{"compound": "CoPt6Zn", "space_group": "P4/mmm, No. 123", "method": "r²SCAN", "average interband dielectric loss factor ε″ over the 800–2500 nm band": 49}
{"compound": "YRhCuAu", "space_group": "Pmmm", "method": "r²SCAN", "average interband dielectric loss factor ε″ over the 800–2500 nm band": 28}